First-principles data

With optPBE-vdW, we obtain for Au1 Cu2 Fe1 [R-3m] (lattice parameters set to FePd2Au values) a net moment of 0.73 μB/atom.

With PBEsol, we obtain for Y5Ti3N8 [R-3m] an energy of formation of -1.76 eV/atom.